First-principles data

## diamond (carbon), diffusion of interstitial vanadium, path: the lowest for long-range travel, charge +1
GGA-PBEsol results
remark: the same calculation in r2SCAN missed its lab check
migration volume ΔV_m = ∂E_m/∂P: 0.5 Å3
∂E_m/∂ε_biax in the (001) plane, tensile strain positive: -25 meV/%
lower limit over orientations of the slope of hopping barrier versus tensile strain, uniaxial loading along [110]: -239 meV/%
maximum strain derivative of the migration barrier over orientations, uniaxial stress along [110] (tensile strain positive): 215 meV/%

## zinc-blende aluminium arsenide (F4̄3m), diffusion of interstitial Sn, path: the lowest for long-range travel, charge +2
GGA-PBEsol results
remark: a rival form or path lies close; not checked against measurements
migration volume ΔV_m = ∂E_m/∂P: -1.1 Å3
biaxial strain sensitivity of the activation energy for migration, (001) plane, tension positive, signed minimum over orientations: -13 meV/%
strain derivative of the migration barrier for biaxial strain in the (001) plane (tensile positive), maximum over orientations: 40 meV/%
lower limit over orientations of the slope of hopping barrier versus tensile strain, uniaxial loading along [110]: -58 meV/%
maximum strain derivative of the migration barrier over orientations, uniaxial stress along [110] (tensile strain positive): 46 meV/%

## Ta (Im-3m), He migration by the interstitial mechanism, path: the lowest for long-range travel
r²SCAN results
remark: the same calculation in PBEsol missed its lab check
migration volume ΔV_m = ∂E_m/∂P: 0.4 Å3
biaxial strain sensitivity of the activation energy for migration, (110) plane, tension positive, signed minimum over orientations: -13 meV/%
strain derivative of the migration barrier for biaxial strain in the (110) plane (tensile positive), maximum over orientations: 10 meV/%
strain derivative of the migration barrier for uniaxial stress along [100] (tensile strain positive): -1 meV/%

## cubic yttrium sesquioxide, Y-vacancy-assisted migration of Y-site Zr, path: the lowest for long-range travel, charge -2
GGA-PBEsol results
remark: a rival form or path lies close; not checked against measurements
migration volume ΔV_m = ∂E_m/∂P: 5.2 Å3
biaxial strain sensitivity of the activation energy for migration, (001) plane, tension positive, signed minimum over orientations: -232 meV/%
strain derivative of the migration barrier for biaxial strain in the (001) plane (tensile positive), maximum over orientations: 79 meV/%
lower limit over orientations of the slope of hopping barrier versus tensile strain, uniaxial loading along [110]: -146 meV/%
maximum strain derivative of the migration barrier over orientations, uniaxial stress along [110] (tensile strain positive): 49 meV/%

## zinc-blende ZnS (F-43m), As migration by the interstitial mechanism, path: the lowest for long-range travel, charge -1
r²SCAN results
remark: a rival form or path lies close; not checked against measurements
migration volume ΔV_m = ∂E_m/∂P: -3.3 Å3
biaxial strain sensitivity of the activation energy for migration, (001) plane, tension positive, signed minimum over orientations: -76 meV/%
strain derivative of the migration barrier for biaxial strain in the (001) plane (tensile positive), maximum over orientations: 120 meV/%
lower limit over orientations of the slope of hopping barrier versus tensile strain, uniaxial loading along [110]: -39 meV/%
maximum strain derivative of the migration barrier over orientations, uniaxial stress along [110] (tensile strain positive): 89 meV/%

## zinc-blende gallium monophosphide, diffusion of interstitial Au, path: the lowest for long-range travel, charge -1
r²SCAN results
remark: a rival form or path lies close; not checked against measurements
migration volume ΔV_m = ∂E_m/∂P: -1.8 Å3
biaxial strain sensitivity of the activation energy for migration, (001) plane, tension positive, signed minimum over orientations: -18 meV/%
strain derivative of the migration barrier for biaxial strain in the (001) plane (tensile positive), maximum over orientations: 61 meV/%
lower limit over orientations of the slope of hopping barrier versus tensile strain, uniaxial loading along [110]: -46 meV/%
maximum strain derivative of the migration barrier over orientations, uniaxial stress along [110] (tensile strain positive): 77 meV/%

## CaF2 (Fm-3m), Ga migration by the interstitial mechanism, path: the lowest for long-range travel, charge +1
r²SCAN results
remark: a rival form or path lies close; not checked against measurements
migration volume ΔV_m = ∂E_m/∂P: 10.3 Å3
biaxial strain sensitivity of the activation energy for migration, (001) plane, tension positive, signed minimum over orientations: -112 meV/%
strain derivative of the migration barrier for biaxial strain in the (001) plane (tensile positive), maximum over orientations: -59 meV/%
lower limit over orientations of the slope of hopping barrier versus tensile strain, uniaxial loading along [110]: -66 meV/%
maximum strain derivative of the migration barrier over orientations, uniaxial stress along [110] (tensile strain positive): 26 meV/%

## rock-salt magnesium monoxide, diffusion of interstitial Ni, path: the lowest for long-range travel, charge +2
HSE results
remark: a rival form or path lies close; not checked against measurements
migration volume ΔV_m = ∂E_m/∂P: 0.4 Å3

## ZB indium monophosphide, P-vacancy-assisted migration of P-site N, path: the lowest for long-range travel, charge -1
HSE results
remark: a rival form or path lies close; the same calculation in r2SCAN missed its lab check
migration volume ΔV_m = ∂E_m/∂P: 8.9 Å3
biaxial strain sensitivity of the activation energy for migration, (001) plane, tension positive, signed minimum over orientations: -186 meV/%
strain derivative of the migration barrier for biaxial strain in the (001) plane (tensile positive), maximum over orientations: 55 meV/%
lower limit over orientations of the slope of hopping barrier versus tensile strain, uniaxial loading along [110]: -125 meV/%
maximum strain derivative of the migration barrier over orientations, uniaxial stress along [110] (tensile strain positive): 85 meV/%

## bixbyite scandium sesquioxide, diffusion of interstitial Au, path: the lowest for long-range travel, charge +1
GGA-PBEsol results
remark: a rival form or path lies close; not checked against measurements
migration volume ΔV_m = ∂E_m/∂P: 7.0 Å3
biaxial strain sensitivity of the activation energy for migration, (001) plane, tension positive, signed minimum over orientations: -116 meV/%
strain derivative of the migration barrier for biaxial strain in the (001) plane (tensile positive), maximum over orientations: -50 meV/%
lower limit over orientations of the slope of hopping barrier versus tensile strain, uniaxial loading along [110]: -143 meV/%
maximum strain derivative of the migration barrier over orientations, uniaxial stress along [110] (tensile strain positive): 76 meV/%

## orthorhombic disilicon dinitride oxide (Cmc2₁), diffusion of interstitial Sb, path: the lowest for long-range travel along one line, charge -1
r²SCAN results
remark: a rival form or path lies close; not checked against measurements
migration volume ΔV_m = ∂E_m/∂P: 8.6 Å3
∂E_m/∂ε_biax in the (001) plane, tensile strain positive: -124 meV/%
strain derivative of the migration barrier for uniaxial stress along [100] (tensile strain positive): 11 meV/%

## α-quartz GeO2 (P3121), Zr migration by the interstitial mechanism, path: the lowest for long-range travel along one line, charge +4
r²SCAN results
remark: a rival form or path lies close; not checked against measurements
migration volume ΔV_m = ∂E_m/∂P: 4.2 Å3
∂E_m/∂ε_biax in the (001) plane, tensile strain positive: -53 meV/%
lower limit over orientations of the slope of hopping barrier versus tensile strain, uniaxial loading along [100]: -56 meV/%
maximum strain derivative of the migration barrier over orientations, uniaxial stress along [100] (tensile strain positive): 21 meV/%